DFT results

optB86b-vdW gives TiSi3O8 in #10 (+0.5% biaxial strain in the (001) plane) (remark: doubtful) a mean electron mass of 1.14 m_e.